Simulation summary

We ran ωB97M-V//r2SCAN+rVV10 on the reaction Sc(OH)2* + F* + H2O(g) → Sc(OH)3* + HF(g) at a top Sc atom (originally bonded to 5 F) on fivefold site of ScF3(100) (surface unit cell of 1.62 nm²) (remark: not checked against measurements; includes a rearrangement of the surface) and found that its energy change on ligand uptake is 0.60 eV.

We ran rev-vdW-DF2//r2SCAN+rVV10 on the reaction Al* + NH3(g) → Al(NH3)* at a top Al atom (originally bonded to 6 F) on 6-fold site of α-AlF3(01-12) (surface unit cell of 1.92 nm²) (remark: not checked against measurements; a state may be metastable) and found that its energy change on ligand uptake is -1.72 eV.